Computed values

DD-PBE0 on HSE06 geometries predicts that lanthanum on the hafnium site neighboring a lithium interstitial defect (La_Hf–Liᵢ) in monoclinic HfO₂ (charge +1, spin 1/2, about C1 symmetry, nucleus: Hf with 7 O at 2.01 to 2.21 Å, 2.21 Å from the atom with the most spin) (remark: the isotropic part lacks core polarization) has an isotropic hyperfine coupling constant of ¹⁷⁷Hf of -9.49 MHz and an axial part (A∥ − A_iso)/2 of the ¹⁷⁷Hf hyperfine tensor of -0.39 MHz.